Simulation summary

According to PET-OMat-S (machine-learned potential), ordered Sn₀.₅Ge₀.₅O₂ (Cmmm, No. 65) (superlattice, 1/1 stacking) has a GH of 93.02 GPa, a VRH-averaged elastic modulus E of 239.1 GPa, a Poisson's ratio (Voigt–Reuss–Hill average) of 0.285, a vL (polycrystal) of 6.993 km s⁻¹, a polycrystalline shear wave velocity of 3.834 km s⁻¹ and a θD^el of 569.4 K.